Simulation summary

Within HSE06, Tl2Ag2SnS4 (Ibam) is found to have a calculated band gap Eg of 2.22 eV.